Simulation summary

amorphous InGaZnO4 (cooled at 3 K/ps), In atom (bonded to 6 O; 3.23 Å from the defect) at interstitial H (charge +1; as a hydroxyl; nearest metals Ga at 2.3 Å, Ga at 2.4 Å, In at 2.6 Å, Ga at 3.0 Å and Ga at 3.0 Å) by LAK on r²SCAN geometries (remark: such values missed their lab check, which had only other elements; a learned potential made the glass; the sign means little, as η is near 1) => C_Q (e²qQ/h) of ¹¹⁵In 236 MHz